Simulation summary

RPBE//rev-vdW-DF2 predicts that Ru(tmm)(CO) adsorbed on Ru(10-11) (tmm: trimethylenemethane) (remark: the same calculation in rev-vdW-DF2 missed its lab check) has a formation energy (reference phases: Ru(s), CH4(g), H2O(g), H2(g)) of 5.67 eV.